Computed values

| Formula | System | Functional | Remark | Projectile depth at 0.8 fs [Å] | Projectile depth at 5 fs [Å] | Projectile depth at 9.2 fs [Å] | Projectile depth at 14.3 fs [Å] | Projectile depth at 16.2 fs [Å] | Projectile depth at 22.5 fs [Å] |
|---|---|---|---|---|---|---|---|---|---|
| rearranged form of amorphous Al2O3 with F | one impact of a neutral 50 eV Ar atom, incident along the normal, aimed at a point 0.1 Å from the highest atom, which is F, on a line that passes 0.07 Å from F 1.3 Å above the top and 0.98 Å from Al at the top, slab at 0 K, depths below the host's highest atom, negative above it | r2SCAN molecular dynamics | one trajectory, not a mean; a learned potential made the glass | -4.54 | -3.89 | -3.25 | -2.52 | -2.32 | -1.89 |